{"formula": "Li2BaAsP", "sg": "Fmm2", "xc": "vdW-DF-cx", "calculated electronic band gap [eV]": 0.16}
{"formula": "Ir3Te2", "sg": "R32", "xc": "HSE", "calculated electronic band gap [eV]": 0.00}
{"formula": "Ir2Rh", "case": "(001)-oriented slab, about 11 Å thick", "xc": "HSE", "calculated electronic band gap [eV]": 0.00}
{"formula": "CoPt", "sg": "P4/nmm", "case": "(001) slab, 7.2 Å film", "xc": "r²SCAN", "calculated electronic band gap [eV]": 0.00, "experimental value": "bulk CoPt (P4/mmm): band gap = 0 eV (metallic, no gap)"}
{"formula": "BaMgCu2", "sg": "R-3m", "case": "(11-20) slab, 6.8 Å film", "xc": "HSE", "calculated electronic band gap [eV]": 0.00}
{"formula": "MgCuP", "sg": "P63mc", "xc": "r2SCAN+rVV10", "calculated electronic band gap [eV]": 0.71}
{"formula": "Ag4SnSe5", "sg": "I4/m", "case": "(001) slab, 5.5 Å film", "xc": "GGA-PBEsol", "calculated electronic band gap [eV]": 0.00}
{"formula": "SbTeCl", "sg": "P3m1", "xc": "PBEsol+D3(BJ)", "calculated electronic band gap [eV]": 0.90}
{"formula": "CaBiO2I", "sg": "I4mm", "case": "(100) slab, 9.9 Å film", "xc": "r2SCAN+D3(BJ)", "calculated electronic band gap [eV]": 0.88}
{"formula": "ordered W0.8Mo0.2Si2", "sg": "C2/m", "case": "(100) slab, 8.3 Å film", "xc": "HSE", "calculated electronic band gap [eV]": 0.00}
{"formula": "YSc2N3", "sg": "Pmmn", "case": "(100) surface, 8.1 Å film", "xc": "HSE", "calculated electronic band gap [eV]": 0.73}
{"formula": "WIr", "case": "(110) film, about 8 Å thick ({100} on the underlying cubic axes), with Co for the outermost Ir", "xc": "HSE", "calculated electronic band gap [eV]": 0.00}
{"formula": "IrGeSe", "case": "(001)-oriented slab, about 14 Å thick (on the ordered crystal's own axes)", "xc": "HISS", "calculated electronic band gap [eV]": 0.00}
{"formula": "Ba3SiI2", "sg": "Fddd", "case": "(010) slab, 10.4 Å film", "xc": "HSE", "calculated electronic band gap [eV]": 0.83}
{"formula": "ordered Ga0.6Al0.4As0.4Sb0.6", "sg": "I-4m2", "case": "(100) slab, 4.2 Å film", "xc": "HLE17", "remark": "doubtful: the cells may differ in a second way, such as a distortion that only some of them made, so their differences needn't come from the stated change", "calculated electronic band gap [eV]": 1.32}
{"formula": "ordered PbS0.25Te0.25Se0.5", "sg": "P4/mmm", "xc": "HSE", "calculated electronic band gap [eV]": 0.62}